Calculated properties

cleavage of fluorine from surface-bound SiFCH3, with SiCH3 and F both staying adsorbed, on NiSi2(111) terminated by silicon was studied in harmonic transition-state theory on RPBE//rev-vdW-DF2, where its log10 of the forward rate constant in s⁻¹ (200 °C) equals 6.5, its log10 of the forward rate constant in s⁻¹ (300 °C) equals 7.5, its log10 of the forward rate constant in s⁻¹ (400 °C) equals 8.2 and its log10 of the backward rate constant in s⁻¹ (300 °C, per site at unit coverages) equals 4.6. Within harmonic transition-state theory on RPBE//rev-vdW-DF2, the reaction SiH3CH3* → SiH2CH3* + H* on Ni/Si-terminated NiSi(111) (remark: the reactant is unbound in this method, so this means little) is found to have a log10 of the forward rate constant in s⁻¹ (200 °C) of 8.3, a log10 of the forward rate constant in s⁻¹ (300 °C) of 8.9 and a log10 of the forward rate constant in s⁻¹ (400 °C) of 9.3.